First-principles data

crystal & system & theory & Wiberg bond index (WBI) for the Si-As bond to the departing group & IAO-derived charge of the silicon center [e] & IAO atomic charge on the departing As atom [e] & forming-bond Si–F Wiberg index \\
\hline
first transition state in the aqueous cleavage of the Si-As bond of SiF3-AsH2 (a cluster model of arsenic-doped silicon) by HF & 3 further explicit waters, etchant at 1 mol/L, associative path; at this point: Si-F forms and H transfer & ωB97M-V/SMD//B3LYP-D4 & 0.98 & 1.72 & -0.03 & 0.14 \\